Formula	Space group	Case	Method	Remark	top zone-centre optical mode [cm-1]
orthorhombic ordered CdSe₀.₆Te₀.₄	Immm	-	DFT (r2SCAN)	without LO-TO splitting	155
CsK2RbAu2P2	Pm	+1% biaxial strain in the (001) plane	hybrid DFT (HSE06)	without LO-TO splitting	303